Calculated properties

Formula & System & Theory & Remark & (+1/-1) charge transition level above the VBM of In₀.₅Ga₀.₅As [eV] & Trap depth below the In₀.₅Ga₀.₅As conduction band edge, +1/-1 transition [eV] & Et − Ev (+1/-1), a-Al₂O₃ [eV] & (+1/-1) charge transition level below the CBM of amorphous Al₂O₃ [eV] \\
\hline
In-vacancy defect near the interface between Al₂O₃ and In₀.₅Ga₀.₅As(110) & In₀.₅Ga₀.₅As side of interface 2, 2.6 Å in, lower In₀.₅Ga₀.₅As (110) face against Al₂O₃, 4 As first neighbours & HSE06 & one site in one model; one charge is only metastable; the defect moves or rebonds away from this site; includes a wider rearrangement of the stack; not converged with the cell's size; an unsure charge correction; this method missed its lab check & -0.22 & 0.74 & 3.08 & 2.35 \\